Simulation summary

We ran PBEsol on arsenic incorporated on the oxygen sublattice in α-Al2O3 (q = +5, As displaced from the lattice site on relaxation, similar to a vacancy–interstitial complex) (remark: its small supercell probably lowers the symmetry) and found that its distance from As to O (the 2 nearest O among the neighbors of As and of its starting site) is 1.73 Å, its distance from As to Al (the 2 nearest Al among the neighbors of As and of its starting site) is 2.83 Å, its distance from As to Al (the 3rd nearest Al among the neighbors of As and of its starting site) is 2.95 Å and its distance from As to Al (the 4th nearest Al among the neighbors of As and of its starting site) is 2.97 Å.